Computed values

Crystal, Symmetry, System, Functional, Remark, Electron affinity χ [eV]
BaBiO2Cl, "Cmcm, no. 63", "(101)-oriented surface, O termination above BaBiCl, from the bulk band edges", r2SCAN, -, 1.41
Cs2NaAl3F12, "R-3m, no. 166", "(0001)-oriented surface, half a layer of Na termination above Cs, from the bulk band edges", r2SCAN, -, -1.07
LaVO4, P21/c, "(001) surface, ending in O over 2 O, from the bulk band edges", HSE06, -, 3.38
orthorhombic CaGe2O5, -, "(201)-oriented surface, O termination above CaGe2O2, from the bulk band edges", r2SCAN, -, 3.80
SnRuTe, "P2_1/c, no. 14", "(10-1)-oriented surface, Sn termination above Te, from the bulk band edges", r2SCAN, -, 4.39
CuAu-ordered GaAlN2, -, "(001)-oriented surface, half a layer of Ga termination above N, from the bulk band edges", r2SCAN, -, 1.50
CsAl(NH2)4, P4/n, "(001) surface, ending in 4 H over Cs, from the bulk band edges", HSE06, -, 0.02
PrTeCl, "P4/nmm, no. 129", "(001)-oriented surface, half a layer of Cl termination above Pr, from the bulk band edges", r²SCAN+rVV10, 4f levels left out, 5.19